HSE06 run on ordered CdSe0.5Te0.5 (P3m1), (0001) biaxial strain, ε = -1.5% finished: calculated band-gap energy = 1.00 eV
r2SCAN+D3(BJ) run on AlGa2In3Sb6 (C2) finished: calculated band-gap energy = 0.42 eV
optB88-vdW run on LaIr3Si2 (P6/mmm), on the lattice of LaIr3Ge2 finished: calculated band-gap energy = 0.00 eV
rev-vdW-DF2 run on B3GaN2P2 (P3m1), at the lattice parameters of AlB3N2P2 (remark: doubtful: the gap is so narrow that the bands may be crossed or inverted) finished: calculated band-gap energy = 0.08 eV
PBEsol run on Cr3S4, sheet, at the lattice parameters of Cr3Se4 finished: calculated band-gap energy = 0.00 eV
PBE+D3(BJ) run on Bi3SbSe6 (R3m) (remark: doubtful: the gap is so narrow that the bands may be crossed or inverted) finished: calculated band-gap energy = 0.04 eV
r2SCAN run on IrO4Ta (P21/c), at 15 GPa finished: calculated band-gap energy = 0.55 eV
PBE run on Nb3W2 (Fmmm), +2% biaxial strain in (001), no Poisson relaxation finished: calculated band-gap energy = 0.00 eV
LDA run on ZrN (P63/mmc), -1.5% biaxial strain in the (0001) plane finished: calculated band-gap energy = 0.00 eV [measured: unstrained ZrN (phase not stated): band gap = 0 eV (metallic, no gap)]
PBE+D3(BJ) run on AlGa3N3P (P3m1), (0001) biaxial strain, ε = -0.75% finished: calculated band-gap energy = 0.00 eV
WC run on rutile O2V, ISPIN = 1 finished: calculated band-gap energy = 0.00 eV [measured: O2V (P21/c): band gap = 0.6 eV]
HSE06 run on delafossite AlCuO2 (R-3m) finished: calculated band-gap energy = 3.32 eV
vdW-DF-cx run on ordered Hf0.8Zr0.2Se1.8Te0.2 (P3m1) finished: calculated band-gap energy = 0.00 eV
WC run on ordered Ge0.25Si0.75 (R3m) finished: calculated band-gap energy = 0.43 eV
LDA run on Cd4P6ICl (C2), -0.8% biaxial strain in the (010) plane finished: calculated band-gap energy = 1.04 eV
PBE+D3(BJ) run on AlB2N2P (P-6m2), at 2 GPa finished: calculated band-gap energy = 0.00 eV